With r²SCAN+rVV10, we obtain for a bilayer of α-In2Se3-type In2S3 (fourfold side down) midway between AbBcA BcCaB and AbBcA CaAbC stacking (stacking order: bottom → top, anions: uppercase) (remark: not checked against measurements; rough, as the gap is nearly or fully closed; a layer's own planes slip at some shifts, so it may keep its form only by symmetry) an energy relative to AbBcA BcCaB stacking of 18.33 meV per unit cell, an interlayer spacing d (between the facing atomic planes) of 3.151 Å and an electrostatic potential of the top vacuum region relative to the bottom one of -3169.5 mV. With optB88-vdW//rev-vdW-DF2, we obtain for the dissociation step *SiH3SiH2 → *SiH3 + *SiH2 on the (110) facet of Mo (remark: the same calculation in rev-vdW-DF2 missed its lab check; the saddle is mainly another motion than the bond's breaking; further bonds break past the saddle) an activation energy (E_a) relative to the adsorbed reactant state of 0.30 eV. With LC-ωPBE-D3(BJ)/SMD//B3LYP-D4 with no outer waters, we obtain for the aqueous conversion of [Y(NH2OH)(H2O)7]³⁺ (square antiprismatic, singlet, ligand bound by 1 O on N, protonated at amine N) to [Y(NH2OH)(H2O)8]³⁺ (tricapped trigonal prismatic, singlet, ligand bound by 1 O on N, protonated at amine N) (balanced by liquid water; ligand, in any protonation state: hydroxylamine) (remark: not checked against measurements) a ΔG° at 25 °C of 17.2 kJ/mol. With RPBE ΔSCF on r²SCAN+rVV10 geometries, we obtain for a surface Cu atom (bonded to 9 Cu, and to O of the adsorbate; 0.1 Å above the adsorbate-free surface's top heavy atom; one of 2 alike) beside intact adsorbed NO2 on clean Cu(111) surface (adsorption density 1.14 nm⁻²) a BE(Cu 2p3/2) relative to the Fermi edge with single-line experimental calibration of 932.54 eV and a Cu 2p3/2 relative binding energy (substrate line set to zero) of -0.28 eV. Calculations on a Ga atom (neighbours O at 1.86, 1.89, 1.92, 1.93 and 2.00 Å; nearest metal In at 2.94 Å) in amorphous form of InGaZnO4 (defect-free, melt-quenched sample 7) with r²SCAN ΔSCF (remark: not checked against measurements; a learned potential made the glass) yield a gallium 2p core-level binding energy minus its mean value in the film without defects of -0.26 eV. Calculations on MgY2Ge2 (P4/mbm, tetragonal) (r2SCAN lattice parameters and atomic positions) with HSE06 + Boltzmann transport with a constant relaxation time (remark: the same calculation in r2SCAN missed its lab check on Hall coefficients for a constant mean free path) yield an initial slope dρ_H/dB of the ordinary Hall resistivity for B ∥ a at 295 K (negative if electron-like) of -2.50 ×10⁻¹⁰ m³/C, a R_H (ordinary, B → 0, B ∥ c, T = 295 K, negative if electron-like) of 19.1 ×10⁻¹⁰ m³/C and an ordinary R_H at 295 K (low-field limit, directional average, negative if electron-like) of 4.69 ×10⁻¹⁰ m³/C. Calculations on the reaction Ru(EtCp)2 → C14H17Ru* + H* (by C-H scission, on the surface's metal atoms; Ru(EtCp)2 = bis(ethylcyclopentadienyl)ruthenium) at a full inhibitor layer of butyltrihydroxysilane (bound by Si(nBu)(OH)3 → SiC4H11O3* + ½ H2; 5.6 per nm²) on clean TiN (100) facet (1.78 nm² surface unit cell) with optB88-vdW//r²SCAN+rVV10 (remark: not checked against measurements; a surface atom is drawn up, over an unknown barrier; from a constrained structure, not a true saddle; its electronic state is in doubt) yield a barrier height measured from the adsorbed state of 8.93 eV. With r²SCAN+SOC, we obtain for rock-salt indium monotelluride (r2SCAN lattice parameters and atomic positions) (remark: without dispersion, so weakly bound layers or chains may lie too far apart) a resistivity–mean free path product, constant-λ approximation of 12.2 ×10⁻¹⁶ Ω m². With r²SCAN+rVV10//rev-vdW-DF2, we obtain for the reaction BH2OC(CH3)(CHC(CH3)(O))* → acac* + BH2* on Ni(111) (acac: acetylacetonate) (remark: not checked against measurements) a reaction energy relative to isolated adsorbed species, without coadsorbate interactions of 0.29 eV. With r²SCAN+rVV10, we obtain for single Zn atom on freestanding GaS monolayer with one S vacancy in the top S layer (at the site with the largest binding energy) (remark: a lower state that displaces an atom of the sheet isn't counted) a height relative to the layer mid-plane (negative below) of -1.41 Å, a Bader effective charge of Zn, positive for electron loss of 0.79 e, a Hirshfeld magnetic moment of Zn of 0.00 Bohr magnetons, a total magnetization of 0 Bohr magnetons, a minimum Zn–S distance of 2.28 Å and a minimum Zn–Ga distance of 2.60 Å. With PBEsol on r²SCAN+rVV10 geometries, we obtain for perovskite SrTiO3 with 1 Ti vacancy and 2 O vacancies in 4 formula units (lowest arrangement found, stress-free, space group P1, pseudocubic axes a ≤ b ≤ c) (remark: this method missed its lab check) an ion-clamped dielectric constant in the a direction of 4.45, an optical dielectric constant along the b axis of 4.59 and a high-frequency dielectric constant along c of 4.55. Calculations on the (11-20) surface of TaN (tantalum nitride) (P-6m2, hexagonal) (WC-type structure, 16.1 Å slab, with a stepped cut in a cell of 2.88 × 10.17 Å) with DFT-r2SCAN (remark: r2SCAN probably overstates the clean faces' magnetism) yield a work function φ of 4.17 eV. As measured, TaN (phase not stated) has a work function of 4.3 eV (film, approximate, gate metal).